Simulation summary

ZB AsGa, substitutional Si impurity at the Ga site adjacent to a substitutional N impurity at the As site (Si<sub>Ga</sub>–N<sub>As</sub>), charge -1, atom: Ga with 1 N at 1.96 Å and 3 As at 2.44 to 2.54 Å, 2.0 Å from the defect; DFT (r2SCAN); Bader charge of Ga (ground state) 0.92 e; change in the Bader charge of Ga (from the perfect crystal) 0.25 e
InGaZnO4 (P2/m), S on O's site, Ga and Zn ordered in rows, charge 0, on the O site with 1 Ga at 1.94 Å and 3 In at 2.21 to 2.23 Å, atom: Ga with 4 O at 1.91 to 1.93 Å and 1 S at 2.23 Å, 2.2 Å from the defect; DFT (r2SCAN); Bader charge of Ga (ground state) 1.83 e; change in the Bader charge of Ga (from the perfect crystal) -0.10 e